DFT results

According to mTASK, CaRuO4 (I41/a) (+1% biaxial strain in the (001) plane) has a computed band gap of 1.0 eV.